(10-10) wurtzite MgTe surface, d_slab = 12.0 Å
functional: r2SCAN+D3(BJ)
ionization energy: 6.10 eV